Calculated properties

r2SCAN+rVV10 predicts that C13H18BrClO3 (No. 4) has a me* of 21.00 m_0. r²SCAN gives YBS3O12 (No. 15) a me* of 9.90 m_0. r2SCAN+rVV10 predicts that MgIBr (No. 11) has a me* of 0.31 m_0. r2SCAN+rVV10 predicts that YTb3Tl4S8 (No. 166) has a me* of 1.10 m_0. r²SCAN predicts that ZnAg6F8 (No. 148) has a me* of 0.49 m_0. r2SCAN+rVV10 predicts that Sr6As2PCl3 (No. 12) has a me* of 0.46 m_0. r²SCAN gives Y2BaK7B15O30 (No. 155) a me* of 0.65 m_0. r2SCAN+U predicts that CoSr2SbO6 (No. 12) has a me* of 11.00 m_0. r2SCAN+rVV10 predicts that GeTe2 (I-42d) has a me* of 0.38 m_0. r2SCAN+rVV10 gives BaCaBiH (P4/nmm) a me* of 0.57 m_0. r2SCAN+rVV10 gives Ba2SrSb2 (P-3m1) a me* of 0.41 m_0. r2SCAN+U predicts that MoSc2Na3O6 (No. 12) has a me* of 1.70 m_0. r2SCAN+rVV10 predicts that NbCs2BrCl6 (No. 2) has a me* of 4.60 m_0. r2SCAN+rVV10 gives MnRb2S3 (No. 64) a me* of 0.77 m_0. r2SCAN+rVV10 predicts that Sr2Br3Cl (C2/m) has a me* of 0.42 m_0. r²SCAN gives ThTl2Li2S4 (No. 12) a me* of 0.58 m_0. r2SCAN+rVV10 gives VBa3BS7 (No. 62) a me* of 3.40 m_0. r2SCAN+U predicts that WGaRb2F6 (No. 225) has a me* of 1.80 m_0. r²SCAN predicts that K3Cm(AsO4)2 (No. 11) has a me* of 0.50 m_0. r²SCAN gives strontium sulfate (SrSO4) (No. 88) a me* of 0.47 m_0. r2SCAN+rVV10 predicts that ThSr2S4 (No. 55) has a me* of 0.86 m_0. r2SCAN+rVV10 gives GaAuI2Br2 (No. 1) a me* of 0.70 m_0. r2SCAN+U predicts that orthorhombic Na2FePO4F has a me* of 4.80 m_0. r2SCAN+U gives double perovskite MoNiBa2O6 a me* of 2.20 m_0. r2SCAN+rVV10 gives PaGa2PbBr8 (No. 10) a me* of 9.20 m_0. r2SCAN+rVV10 predicts that Pb2Li2O3 (No. 14) has a me* of 0.73 m_0. r²SCAN predicts that NaScSe2O6 (No. 62) has a me* of 4.90 m_0. r2SCAN+rVV10 predicts that Zr2AgK3Se6 (No. 12) has a me* of 1.20 m_0. r²SCAN predicts that Cd2HF10P (No. 2) has a me* of 0.55 m_0. r2SCAN+rVV10 predicts that C2H10K4N2OPbSe4 (No. 2) has a me* of 1.70 m_0. r2SCAN+rVV10 predicts that SiOF2 (No. 4) has a me* of 0.58 m_0. r²SCAN predicts that rutile titania has a me* of 1.00 m_0. When TiO2 (anatase, I41/amd) is measured, the electron mass is 1 m_e (single crystal).